Computed values

DFT-HSE06 predicts that Ba$_2$CuNi$_3$P$_8$ in No. 115 (remark: doubtful: it includes the strain energy of another functional's geometry) has a heat of formation of -0.68 eV atom⁻¹.